We ran HSE06 on H interstitial near the amorphous HfO2/amorphous InGa3Zn2O8 interface (amorphous HfO2 layer, 6.0 Å away from interface 2, bonded to 1 oxygen when the charge is +1 and to 2 hafnium when it is -1) (remark: one site in one model; one charge is only metastable; not converged with the cell's size; this method missed its lab check) and found that its transition level above valence band of amorphous InGa3Zn2O8 (+1/0) is 5.61 eV, its transition level below conduction band of amorphous InGa3Zn2O8 (+1/0) is -2.75 eV, its transition level above valence band of amorphous HfO2 (+1/0) is 5.50 eV, its transition level below conduction band of amorphous HfO2 (+1/0) is 0.05 eV, its transition level above valence band of amorphous InGa3Zn2O8 (+1/-1) is 3.67 eV and its transition level below conduction band of amorphous InGa3Zn2O8 (+1/-1) is -0.81 eV.
When V_Ga–2H near the a-Al2O3/a-InGa3Zn2O8 interface (depth in a-InGa3Zn2O8 = 2.2 Å, relative to interface 1) is calculated with r2SCAN (remark: one site in one model; one charge is only metastable; the glass itself may hold the carrier; includes a wider rearrangement of the stack; the same calculation in HSE06 missed its lab check), the transition level above valence band of amorphous InGa3Zn2O8 (+3/+2) is -0.01 eV.